First-principles data

## pseudomorphic Si₀.₅Ge₀.₅ layer on the Si(001) substrate, Si atom (bonded to 1 H at 1.61 Å, 1 Si at 2.31 Å and 3 Ge at 2.36 to 2.62 Å; bonded to the added H; 8.0 Å into the Si0.5Ge0.5 from the other interface) at interstitial H (charge -1; 7.9 Å into the Si0.5Ge0.5 from the interface) in a stack
r2SCAN ΔSCF on HSE06 geometries results
remark: atoms' shifts narrowly missed their lab check; one small model of the interface; the frozen core made Si's shifts 12% too large in test molecules
core-level Si 2p binding-energy shift (relative to the same atom without the defect): -0.47 eV

## Si on Hf's site near the interface of HfO2 on Si(001), interface 1: HfO₂/top Si(001) face, depth into amorphous HfO₂: 3.6 Å, site coordination: 8 O
HISS results
remark: one site in one model; shallow levels aren't counted; includes a wider rearrangement of the stack
stable charge across the gap of Si: 0.00 e

## a-InGaZnO (In:Ga:Zn = 2:1:3), O atom (bonded to 1 In, 1 Ga and 1 Zn; 3.79 Å from the defect) (the higher in coupling of 2 such) at interstitial H (charge +1; as a hydroxyl; nearest metals Zn at 2.5 Å, Zn at 2.5 Å, Zn at 2.6 Å, In at 2.7 Å and In at 3.2 Å)
HSE06 on r2SCAN geometries results
remark: such values missed their lab check; a learned potential made the glass; includes a lasting rearrangement of the glass
quadrupole coupling C_Q of ¹⁷O: 5.30 MHz

## product complex of the gas-phase reaction Si(CH3)3(NHSi(CH3)3) + Si(NH2)(OSiH3)3 → Si(CH3)3(NH2) + Si(CH3)3(NHSi(OSiH3)3), singlet; second reactant: a molecular model of an amino group on oxide; surface modeled: silicon oxynitride
ωB97X-D3(BJ) results
entropy at 298 K and 1 bar relative to the separated reactants: -195.6 J/(mol K)
total Hirshfeld charge on the first reactant's atoms: 0.06 e

## clean Ni(111) single-crystal surface, ordered monolayer of the phosphonic acid C18H39O3P (R-PO(OH)2 → RPO3* + H2, R = octadecyl), 3.21 molecules/nm², 1 per cell
rev-vdW-DF2 results
number of gauche bonds in the tails: 0 per cell
mean number of bonds to the surface: 4 per molecule
mean bond length from the molecule's O to the surface's Ni: 1.99 Å

## NH2 adsorbed on Ru(0001) precovered with 1.9 (MeCp) per nm², 1.59 nm² cell
rev-vdW-DF2 results
remark: this method missed its lab check on clean surfaces; the clean surface's cell may differ in width
change in adsorption energy from the clean surface (positive if weaker): 0.18 eV

## Ga-Zn-O in the amorphous phase (Ga:Zn at. ratio 2:1), O atom (bonded to 3 Ga; 2.84 Å from the defect) at an O vacancy holding two H (charge 0; as two H on metals; the missing O was bonded to 3 Ga; nearest metals Ga at 1.8 Å, Ga at 2.1 Å, Ga at 2.2 Å, Zn at 3.4 Å and Ga at 3.5 Å)
HSE06 on r2SCAN geometries results
remark: such values missed their lab check; a learned potential made the glass
quadrupole coupling C_Q of ¹⁷O: 5.58 MHz

## the third transition state in the aqueous cleavage of the Si-Ge bond of SiF3-Ge(GeH3)3 (a cluster model of SiGe) by HF2⁻, 3 further explicit waters, etchant at 1 mol/L, associative path; at this point: Si-Ge breaks
ωB97M-V/SMD//B3LYP-D4 results
remark: the vibrations don't confirm a saddle
Si-Ge Wiberg bond order (bond to the leaving group): 0.07
intrinsic atomic orbital charge on the central Si: 2.07 e
intrinsic atomic orbital charge on the leaving Ge: -0.42 e

## OH-terminated α-cristobalite SiO₂(101) with 4.9 OH nm⁻² as single silanols, reaction O-H* + ScCp3 → O-Sc(C5H5)2* + CpH (first ligand exchange), 1.63 nm² supercell
transition-state theory on rev-vdW-DF2//r2SCAN+rVV10 results
remark: r2SCAN+rVV10 missed its lab check on barriers
log10 of the rate constant of crossing the barrier in s⁻¹ (from the adsorbed state, 100 °C): 10.3
log10 of the rate constant of crossing the barrier in s⁻¹ (from the adsorbed state, 200 °C): 10.8
log10 of the rate constant of crossing the barrier in s⁻¹ (from the adsorbed state, 300 °C): 11.2
log10 of the rate constant of crossing the barrier in s⁻¹ (from the adsorbed state, 400 °C): 11.4

## atomic F on N-precovered Ir(111) (3.9 N/nm²), surface cell area 1.03 nm²
optB88-vdW//rev-vdW-DF2 results
remark: the same calculation in rev-vdW-DF2 missed its lab check on clean surfaces
adsorption energy (negative if bound): -3.61 eV
change in adsorption energy from the clean surface (positive if weaker): 0.00 eV

## SiH₃Cl adsorbate on Co/Si-terminated CoSi(100) with a preadsorbed iPr-amd density of 1.3 nm⁻², 1.56 nm² cell, iPr-amd: N,N'-diisopropylacetamidinate
rev-vdW-DF2 results
remark: this method missed its lab check on clean surfaces; it may split as it lands
adsorption energy (negative if bound): -1.68 eV

## Co [No. 194], (0001)[11̄00] shear at a constant hydrostatic pressure of 8 GPa, other stress components relaxed, stress and strain relative to the hydrostatic state
PBEsol results
magnetic moment (per 2-atom cell, at 0% shear strain): 3.1 μB
magnetic moment (per 2-atom cell, at 1.4% shear strain): 3.1 μB
magnetic moment (per 2-atom cell, at 3.5% shear strain): 3.1 μB
magnetic moment (per 2-atom cell, at 7% shear strain): 3.11 μB
magnetic moment (per 2-atom cell, at 8.8% shear strain): 3.12 μB
magnetic moment (per 2-atom cell, at 9.6% shear strain): 3.12 μB

## H_Mo defect 3.0 Å below the Mo(100) surface, H relaxed to one side of the vacancy, including the energy of vacancy formation
r2SCAN+rVV10 on rescaled rev-vdW-DF2 geometries results
remark: the same calculation in rev-vdW-DF2 missed its lab check on pure metals
substitution energy (H taken from gaseous ½ H2, Mo returned to solid Mo): 2.44 eV
segregation energy (from the like site 4.6 Å deep, negative if this site is favored): -0.68 eV

## a-InGaZnO (In:Ga:Zn = 1:3:6), O atom (bonded to 2 Ga and 2 Zn; to 1 Ga and 2 Zn without the defect; 3.23 Å from the defect) at an O vacancy (charge 0; the missing O was bonded to 1 Ga and 2 Zn; nearest metals Zn at 1.3 Å, Ga at 1.6 Å, Ga at 2.8 Å, Zn at 2.9 Å and Zn at 3.4 Å)
r²SCAN results
remark: such values missed their lab check; a learned potential made the glass
quadrupole coupling C_Q of ¹⁷O: 2.64 MHz
field-gradient asymmetry η: 0.88

## polar orthorhombic Hf₀.₅Zr₀.₅O₂ (space group 29) with cation-site Sr at 3.12% and compensating O vacancies on 1.56% of the O sublattice, polar-phase (001) in-plane lattice, ε∥ = +1%, this phase in its lowest-energy epitaxial orientation, single quasirandom Zr₁₆Hf₁₅SrO₆₃ supercell
r²SCAN results
remark: not checked against measurements
calculated band gap (counting any defect levels): 4.1 eV

## wurtzite GaN [No. 186], substitutional Li impurity at the Ga site adjacent to a substitutional Sn impurity at the Ga site, charge 0, spin 1/2, about C1 symmetry, nucleus: Ga with 4 N at 1.92 to 1.95 Å, 1.95 Å from the atom with the most spin
r2SCAN on HSE06 geometries results
quadrupole coupling eQVzz/h of ⁶⁹Ga: 12.6 MHz
net spin on the atom (in its Voronoi cell): -0.005 electrons

## Si-N cleavage reaction in silicon nitride wet etching by aqueous H₂PO₄⁻ (model cluster Si(NHSiH₃)(NH₂)₂-NHSiH₃), 3 additional explicit H₂O, etchant at 1 mol L⁻¹, associative reaction path
PBE0-D3(BJ)/SMD//B3LYP-D4 results
remark: this method missed its lab check; ωB97M-V's Si-N barriers are far below those from measured etch rates
Gibbs energy barrier at 25 °C (largest rise from the reactants or any minimum reached first): 31.7 kJ/mol
log10 of the Eyring rate per bond in s⁻¹ (25 °C, 1 mol/L of etchant): 7.2

## cubic Y₂O₃, substitutional Sc impurity at the Y site, Y site type: 6 × O at mean 2.28 Å, spin polarization 1 μB at q = +1 and 0 μB at q = 0
DD-r2SCAN results
remark: such values missed their lab check
effective phonon energy (charge +1, along the +1/0 configuration coordinate): 32 meV
relaxation energy (charge 0, from the geometry of charge +1): 1.46 eV
Huang Rhys factor (charge 0, from the geometry of charge +1): 35
effective phonon energy (charge 0, along the +1/0 configuration coordinate): 37 meV
emission width at 0 K (electron capture at charge +1): 0.59 eV

## rhombohedral LaAlO3 [R-3c], vacancy of La next to interstitial H, charge -2, C2 symmetry, local vibrational mode: the 2nd highest of 2, a bend or wag of H across its bond to O
r²SCAN results
isotope shift of the harmonic wavenumber (¹⁸O in place of ¹⁶O at an O 0.97 Å from the defect's H): -3.4 cm-1

## 2H-MoTe₂ (P63/mmc) substitutionally doped with phosphorus to 4.1×10²⁰ cm⁻³ (1.56% of the tellurium sites), neutral dopants periodically arranged in the layered bulk, cell fixed to the undoped r2SCAN+rVV10 one, spin-orbit interaction omitted
TASK on r2SCAN+rVV10 geometries results
remark: not checked against measurements; its carriers are neither clearly free nor bound
shift of the conduction band edge on doping (aligned at the host's cores): 0.026 eV
spectral weight kept by the conduction band edge: 97 %
share of the conduction band edge on P: 0.2 %
spin splitting of the conduction band edge (minority minus majority): 0.016 eV

## pristine monoclinic HfO₂(001), Si atom (in H7NSi3; bonded to 2 H and N, and to O of the surface; one of 2 alike) of reacted trisilylamine (split into H8NSi3 (on Hf and O) and H (on Hf)), surface concentration Γ = 0.95 nm⁻²
r2SCAN ΔSCF on r2SCAN+rVV10 geometries results
remark: its lab check passed, but had no case like this; the surface is metastable, as it has a lower form; other products may be lower
core-level Si 2p3/2 binding energy (from the vacuum level of the adsorbate-free surface, calibrated to one measured line): 106.95 eV

## the reaction NH2NH* → NH2* + NH* on Rh(100)
harmonic transition-state theory on optB88-vdW//rev-vdW-DF2 results
remark: the same calculation in rev-vdW-DF2 missed its lab check on barriers
log10 of the forward rate constant in s⁻¹ (200 °C): 9.1
log10 of the forward rate constant in s⁻¹ (300 °C): 9.9
log10 of the forward rate constant in s⁻¹ (400 °C): 10.5
log10 of the backward rate constant in s⁻¹ (300 °C, per site at unit coverages): -5.2

## missing oxygen atom in amorphous In-Ga-Zn oxide with In, Ga and Zn in the atomic ratio 1:4:1, average over sites
DD-PBE0 + transition-state theory with r2SCAN prefactors results
remark: a learned potential made the glass; not checked against measurements; in r2SCAN it would probably ionise first at most sites; a larger cell would probably lower r2SCAN's barrier at most sites
log10 of the lowest-barrier hop's rate per second (charge 0, the vacancy moves, at 100 °C): -13.1
log10 of the lowest-barrier hop's rate per second (charge 0, the vacancy moves, at 250 °C): -5.3
log10 of the lowest-barrier hop's rate per second (charge 0, the vacancy moves, at 400 °C): -1.0

## reaction Al(CH3CH(CH2)CH3)2(iPr-amd)* → Al(CH3CH(CH2)CH3)(iPr-amd)* + CH3CH(CH2)CH3* on Al-terminated NiAl(100), iPr-amd: N,N'-diisopropylacetamidinate
harmonic transition-state theory on rev-vdW-DF2 results
remark: this method missed its lab check on barriers
log10 of the forward rate constant in s⁻¹ (200 °C): 7.4
log10 of the forward rate constant in s⁻¹ (300 °C): 8.4
log10 of the forward rate constant in s⁻¹ (400 °C): 9.0
log10 of the backward rate constant in s⁻¹ (300 °C, per site at unit coverages): -4.7
log10 of the reaction probability per collision from the gas (300 °C): 0.0